Calculated properties

Q: What does PBEsol give for Tl3Sr2BaS3Cl3 [Cm, #8] (+2% biaxial strain in the (001) plane, other dimensions held)?
A: The lowest optical phonon at the zone centre (negative if imaginary) is 41.38 cm⁻¹, the mean electronic relative permittivity is 4.505 and the long-wavelength refractive index (mean over directions) is 2.122.

Q: What does AM05 give for Pt2FeMn [I-4m2, #119]?
A: The volume is 13.5 Å³/atom.